First-principles data

Si(111):H (1 H per top Si), etch step (*Si)3Si(OH) + HF(g) → (*Si)2SiF(OH) + *SiH (HF breaking the Si-Si back bond), 1.15 nm² cell
functional: r2SCAN+rVV10
ZPE(TS) − ZPE(adsorbed reactant): -0.13 eV
zero-point vibrational energy (ZPVE) contribution to the transition state energy relative to isolated reactants: -0.05 eV
ZPE correction to E_ads (before reaction): 0.07 eV
zero-point term in the energy of reaction, referenced to the separated reactants: 0.03 eV